Within HSE06 on r2SCAN geometries, a Zn atom (bonded to 4 O at 1.93 to 2.09 Å) in low-density amorphous InGaZnO4 (5.24 g/cm³) (defect-free quenched configuration #5) (remark: such values missed their lab check; a learned potential made the glass) is found to have a ⁶⁷Zn quadrupole coupling C_Q (eQV_zz/h) of -23.9 MHz.